Compound; Case; Functional; Remark; log10 of the relative uptake rate on Mo(110) versus SiO₂ at 150 °C
bare Mo(110) versus amorphous SiO2 with 4.1 OH per nm²; "initial uptake of Mo(CO)6 after the inhibitor butylamine (100 Pa; a full layer wherever it stays), precursor at 10 Pa"; transition-state theory on optB88-vdW//r2SCAN+rVV10 (no better than guessing on published processes); "r2SCAN+rVV10 missed its lab check on sticking probabilities; first steps on ideal surfaces, not a film's selectivity; one patch of a glass that a learned potential made; the slab has a lower form; this approach missed its lab check on selectivity"; -38.6